r2SCAN meta-GGA run on orthorhombic YAuZn4 [Cmcm] finished: formation energy = -0.36 eV per atom
r²SCAN+U+rVV10 run on monoclinic RbMnICl2 [P21/m] finished: formation energy = -1.62 eV per atom
r²SCAN+rVV10 run on monoclinic C6H4Cl3CsN2O3 [P21/m] finished: formation energy = -0.60 eV per atom
r²SCAN+rVV10 run on triclinic C12H16FeN6O2S2 [P-1] finished: formation energy = -0.17 eV per atom
r2SCAN meta-GGA run on KHg2-type SrAl2 finished: formation energy = -0.30 eV per atom
r2SCAN meta-GGA run on tetragonal MgZrTi2C [P4/mmm] finished: formation energy = -0.37 eV per atom
r2SCAN meta-GGA run on tetragonal Li2CaH4 [I41/amd] finished: formation energy = -0.50 eV per atom
r2SCAN meta-GGA run on NbMo5 [C2/m] finished: formation energy = -0.06 eV per atom
r²SCAN+rVV10 run on trigonal CdAl2Br6Cl2 [P-3] finished: formation energy = -1.29 eV per atom
r²SCAN+U run on tetragonal Mg30ZnCrO32 [P4/mmm] finished: formation energy = -2.95 eV per atom
r2SCAN meta-GGA run on tetragonal BaCaSn3 [P42/mmc] finished: formation energy = -0.65 eV per atom
r²SCAN+rVV10 run on orthorhombic CsMnSe2 [Immm] finished: formation energy = -1.06 eV per atom
r2SCAN meta-GGA run on NbPd12Cu6 [R-3] finished: formation energy = -0.17 eV per atom
r²SCAN+rVV10 run on K2PuSnTe4 [P2/m] finished: formation energy = -1.04 eV per atom
r²SCAN+rVV10 run on rhombohedral Rb4Y3SbS8 [R-3m] finished: formation energy = -1.84 eV per atom
r²SCAN+rVV10 run on triclinic C5H9Al3FN2O12P3 [P-1] finished: formation energy = -1.64 eV per atom
r²SCAN+rVV10 run on tetragonal RbAg2Br4 [P42/mmc] finished: formation energy = -0.74 eV per atom
r²SCAN+rVV10 run on monoclinic Sr6P2NS [P21/c] finished: formation energy = -1.29 eV per atom
r2SCAN meta-GGA run on cubic PtSnSe [P213] finished: formation energy = -0.63 eV per atom
r²SCAN+rVV10 run on AgPbZnCl5 [C2/c] finished: formation energy = -1.18 eV per atom
r2SCAN meta-GGA run on tetragonal Ti3Ni4Bi4 [I-42m] finished: formation energy = -0.31 eV per atom
r2SCAN meta-GGA run on monoclinic CaBiVO5 [P21/c] finished: formation energy = -2.50 eV per atom
r2SCAN meta-GGA run on Tl2CuZnF6 [I4/mmm] finished: formation energy = -2.12 eV per atom
r2SCAN meta-GGA run on La6CO3N2 [C2/m] finished: formation energy = -2.14 eV per atom
r2SCAN meta-GGA run on tetragonal ordered YTaGe0.5Si0.5 [P4mm] finished: formation energy = -0.69 eV per atom
r²SCAN+U run on monoclinic Sr18Fe6Ru3O34 [C2/m] finished: formation energy = -2.54 eV per atom
r²SCAN+U run on monoclinic AgPuO(PO4) [C2/c] finished: formation energy = -2.49 eV per atom
r²SCAN+rVV10 run on Ni2Al2Se5 [P-3m1] finished: formation energy = -0.69 eV per atom
r2SCAN meta-GGA run on trigonal Y2Ni3PtGa2 [P3m1] finished: formation energy = -0.69 eV per atom
r2SCAN meta-GGA run on Ti3ZnGa2 [P4/mmm] finished: formation energy = -0.44 eV per atom
r²SCAN+rVV10 run on rhombohedral K3Tb3PaS8 [R-3m] finished: formation energy = -2.13 eV per atom
r2SCAN meta-GGA run on Na2LiPS4 [I-42m] finished: formation energy = -1.05 eV per atom